Computed values

Formula & Symmetry & Functional & Result \\
\hline
La$_{3}$Pd$_{4}$Ag$_{2}$ & #12 & r2SCAN & elastic constant (C46) 2.2 GPa \\
LaPdAl2Ge & I4mm & r2SCAN & elastic constant (C11) 153 GPa; elastic constant (C12) 61.4 GPa; elastic constant (C13) 67.1 GPa; elastic constant (C33) 158 GPa; elastic constant (C44) 59.8 GPa; elastic constant (C66) 62.1 GPa \\
RhTe$_{2}$S$_{6}$ & #12 & r²SCAN+rVV10 & elastic constant (C44) 15.1 GPa; elastic constant (C55) 9.3 GPa; elastic constant (C66) 7.2 GPa; elastic constant (C15) -0.5 GPa; elastic constant (C25) 0.6 GPa; elastic constant (C35) 7.8 GPa \\
Cu2HgSnTe3S & Cm & r²SCAN+rVV10 & elastic constant (C46) -0.6 GPa \\